Relaxed structures from a DFT study of Nb on Zr's site next to Sr on Zr's site in ZrO2 (P21/c)

They can include metastable forms, forms that only their symmetry keeps from distorting, and reference structures, such as a clean host or a free molecule. Many lattices were held, and may come from another functional. Learned potentials proposed many of the starting structures, and made any amorphous part.

A supercell with the defect (1 Nb, 96 O, 1 Sr and 46 Zr atoms, charge -2, net moment 1 μB), relaxed in HSE06:
144
Lattice="-4.2917 -10.4497 -5.2508 4.2917 -10.4497 5.2508 -11.1685 5.2249 5.2802" pbc="T T T"
Zr -3.4 -10.217 -3.734
O -4.973 -9.114 -2.742
O -4.512 -11.794 -2.518
O -4.497 -6.588 -2.5
O -2.623 -14.762 -1.828
O -7.793 -9.583 -1.782
O -2.647 -9.544 -1.849
O -2.625 -4.333 -1.83
Zr -6.067 -10.671 -1.518
Zr -6.054 -5.446 -1.526
Zr -3.839 -13.283 -1.108
Zr -8.965 -8.054 -1.075
Zr -3.811 -8.056 -1.087
O -2.105 -17.362 -0.775
O -7.25 -12.192 -0.799
O -2.22 -12.115 -0.788
O -7.25 -6.953 -0.784
O -12.371 -6.944 -0.768
O -2.132 -6.913 -0.784
O -0.324 -9.092 -0.249
O -0.228 -19.63 -0.102
O -0.228 -14.462 -0.119
O -5.398 -14.415 -0.119
O -10.533 -9.169 -0.085
O -5.389 -9.179 -0.115
O -10.52 -3.955 -0.12
O -5.383 -3.958 -0.112
O -0.228 -3.939 -0.126
O -4.953 -11.716 0.131
O -10.054 -6.486 0.131
O -4.931 -6.488 0.136
O -3.074 -13.97 0.792
O -8.208 -8.72 0.827
O -3.068 -8.722 0.811
O -13.346 -3.518 0.812
O -8.198 -3.502 0.819
O -3.056 -3.504 0.818
Zr -1.345 -18.07 1.104
Zr -6.501 -12.852 1.109
Zr -1.379 -12.859 1.09
Zr -11.634 -7.602 1.123
Zr -6.489 -7.614 1.116
Zr -1.305 -7.649 1.112
Zr -11.641 -2.393 1.119
Zr -6.485 -2.385 1.115
Zr -1.346 -2.385 1.092
Zr -4.252 -15.467 1.531
Zr 0.906 -15.459 1.517
Sr 0.932 -10.322 1.504
Zr -4.252 -10.231 1.532
Zr -9.399 -5 1.543
Zr -4.234 -5.013 1.546
Zr 0.912 -4.995 1.526
Zr -4.251 0.226 1.545
Zr -9.401 -10.224 1.562
O -2.531 -16.557 1.844
O -7.682 -11.338 1.839
O -2.556 -11.334 1.826
O -2.525 -6.128 1.841
O -7.662 -0.865 1.824
O -2.536 -0.879 1.832
O -12.851 -6.115 1.853
O -7.678 -6.119 1.858
O -0.67 -14.4 2.489
O -5.799 -14.332 2.507
O -10.954 -9.082 2.539
O -5.824 -9.103 2.512
O -10.952 -3.883 2.481
O -5.806 -3.884 2.521
O -0.67 -3.879 2.499
O -5.811 1.359 2.539
O -0.797 -9.021 2.633
O -10.497 -6.55 2.731
O -0.16 -6.544 2.741
O -5.339 -17.019 2.761
O -0.353 -11.936 2.812
O -10.498 -11.779 2.787
O -5.364 -11.802 2.761
O -5.354 -6.573 2.762
O -10.507 -1.331 2.767
O -5.35 -1.346 2.764
O -8.604 -14.767 3.437
O -3.481 -14.785 3.434
O -3.483 -4.352 3.441
O -8.625 0.901 3.438
O -8.628 -9.565 3.457
O -3.529 -9.596 3.452
O -8.638 -4.34 3.451
Zr -6.911 -15.891 3.733
Zr -6.926 -10.681 3.741
Zr -1.766 -10.663 3.735
O 1.76 -9.546 3.663
Zr -1.752 -5.468 3.722
Zr -12.094 -5.442 3.743
Zr -6.896 -0.203 3.744
Zr -12.081 -10.679 3.757
Zr -6.928 -5.451 3.753
Zr -12.081 -0.223 3.763
Zr -9.844 -13.301 4.176
Zr -4.666 -13.282 4.165
Zr 0.463 -13.297 4.158
Zr -4.667 -8.065 4.161
Zr 0.49 -8.105 4.164
Zr -9.857 -8.044 4.181
Zr -9.818 -2.815 4.186
Zr -4.676 -2.844 4.171
Zr -9.813 2.396 4.175
O -8.066 -1.684 4.409
O -8.112 -12.175 4.474
O -2.973 -12.172 4.48
O 2.192 -12.172 4.457
O -2.951 -6.967 4.457
O -8.137 -6.921 4.513
O -6.227 -9.198 5.143
O -1.101 -9.203 5.195
O -11.078 -6.652 5.239
O -6.242 -3.963 5.152
O -10.923 -11.745 5.41
O -5.782 -11.726 5.396
O -0.634 -11.722 5.405
O -5.77 -6.505 5.376
O -0.639 -6.494 5.379
O -10.948 -1.234 5.392
O -5.752 -1.25 5.387
O -10.964 3.978 5.383
O -9.042 -3.284 6.023
O -9.083 -8.688 6.101
O -3.921 -8.712 6.073
O 1.192 -8.667 6.137
O -3.92 -3.501 6.065
O -9.067 1.751 6.084
Zr -7.297 -7.643 6.384
Zr -2.191 -7.617 6.363
Zr -7.353 -2.374 6.352
Zr -5.094 -10.237 6.8
Zr -5.121 -5.019 6.822
O -8.543 -11.347 7.108
O -3.354 -6.091 7.079
O -8.505 -0.817 7.088
O -8.213 -6.088 7.216
O -6.67 -9.119 7.781
O -6.654 -3.87 7.799
O -6.018 -6.595 8.042
Nb -7.767 -5.472 9.006
